crystal, space group, case, theory, result, experiment
magnesium selenide, P6_3/mmc, -, TASK, "calculated direct gap E_g,dir 4.251 eV", "MgSe (zincblende, F-43m): band gap = 4.0 eV"
C3H9ClSi, P2_1/m, under 4 GPa, rVV10, "calculated direct gap E_g,dir 5.995 eV", -
URh2Si2, I4/mmm, (110) plane strained biaxially by +1.2%, r²SCAN, total magnetic moment per atom 0.00 μB per atom, -
PtPdNi5, Imm2, -, OFR2, N(E) within ~0.2 eV of E_F 1.366 states/eV per atom; electron spin polarization in an energy window around E_F -72.95 %; maximum atom-resolved spin moment 0.753 μ_B, -